DFT results

compound  method  remark  nearest-neighbor Ru distance at the lowest-energy site [Å]  z$_{ad}$ − z$_{top}$(clean) at the lowest-energy site [Å]  Bader charge q in the most favorable site [e]  Hirshfeld spin moment (absolute value) of the adsorbed atom at its global-minimum adsorption site [Bohr magnetons]
single Mo adatom on the Ru(0001) surface alloy with 25 at.% Pb in the outermost layer  GGA-PBEsol  the adatom is metastable, as it's lower once it enters or rearranges the surface; the added element's arrangement is assumed  2.33  0.73  0.37  0.00